| Formula | Symmetry | lab value | Functional | Result |
|---|---|---|---|---|
| Ca3Y6Cu5Si5 | P-6m2 | - | GGA-PBEsol | theoretical density 4.16 g/cm^3; DOS(EF) 0.81 per eV per atom |
| Na3SrB5O10 | P-1, triclinic | - | r2SCAN+rVV10 | theoretical density 2.83 g/cm^3; energy above the convex hull of competing phases 10 meV/atom; cohesive energy Ec 6.08 eV atom⁻¹ |
| CaCu2Al3 | P6/mmm | - | r2SCAN+rVV10 | theoretical density 4.09 g/cm^3; cohesive energy Ec 3.97 eV atom⁻¹; DOS(EF) 0.25 per eV per atom |
| BaZrN2 | R-3m | - | r²SCAN | theoretical density 6.69 g/cm^3; energy above the convex hull of competing phases 190 meV/atom; cohesive energy Ec 5.67 eV atom⁻¹ |
| LiMnSb | P63mc, hexagonal | - | r2SCAN+rVV10 | theoretical density 4.81 g/cm^3; energy above the convex hull of competing phases 73 meV/atom; cohesive energy Ec 3.02 eV atom⁻¹ |
| Mg2PN3 | Cmc21 | - | r2SCAN+rVV10 | theoretical density 3.14 g/cm^3; energy above the convex hull of competing phases -247 meV/atom; cohesive energy Ec 4.77 eV atom⁻¹ |
| WFeGe | F-43m, cubic | - | r²SCAN | theoretical density 11.88 g/cm^3; energy above the convex hull of competing phases 75 meV/atom; cohesive energy Ec 5.46 eV atom⁻¹ |
| YAlSeO6 | P312 | - | r²SCAN | theoretical density 4.86 g/cm^3; energy above the convex hull of competing phases 21 meV/atom; cohesive energy Ec 5.39 eV atom⁻¹ |
| Th2AlGe2 | P4/mbm | - | GGA-PBEsol | theoretical density 9.33 g/cm^3; DOS(EF) 0.65 per eV per atom |
| PdAsP | P213 | - | r²SCAN | theoretical density 6.92 g/cm^3; energy above the convex hull of competing phases 47 meV/atom; cohesive energy Ec 3.83 eV atom⁻¹; DOS(EF) 0.05 per eV per atom |
| Cs2ZnTiSe4 | I-4, tetragonal | - | r2SCAN+rVV10 | theoretical density 4.38 g/cm^3; energy above the convex hull of competing phases 98 meV/atom; cohesive energy Ec 3.64 eV atom⁻¹ |
| K2LiRhH6 | P-3m1, trigonal | - | r2SCAN+rVV10 | theoretical density 2.40 g/cm^3; energy above the convex hull of competing phases -37 meV/atom; cohesive energy Ec 2.81 eV atom⁻¹ |
| Zr2PoO6 | P-31m, trigonal | - | r²SCAN | theoretical density 6.63 g/cm^3; energy above the convex hull of competing phases 122 meV/atom; cohesive energy Ec 6.14 eV atom⁻¹ |
| ilmenite-type ZnGeO3 | - | - | r²SCAN | theoretical density 6.26 g/cm^3; energy above the convex hull of competing phases 16 meV/atom; cohesive energy Ec 4.53 eV atom⁻¹ |
| Na3NbO4 | I-43m, cubic | Na3NbO4 (form A, monoclinic, C2/m): density 3.84 g/cm³ (X-ray density, Z = 8, X-ray powder diffraction) | r²SCAN | theoretical density 3.89 g/cm^3; energy above the convex hull of competing phases -102 meV/atom; cohesive energy Ec 5.06 eV atom⁻¹ |
| La6YTh | P4/mmm | - | r²SCAN | theoretical density 6.67 g/cm^3; cohesive energy Ec 4.18 eV atom⁻¹ |